Simulation summary

In4Sn3O12 in P1 / r2SCAN meta-GGA / heat of formation: -1.85 eV/atom
Pt4NiCu4, (001) film, about 7 Å thick (on the ordered crystal's own axes), with Ag for the outermost Cu / r2SCAN meta-GGA / DOS within ~0.2 eV of E_F: 0.922 states/eV per atom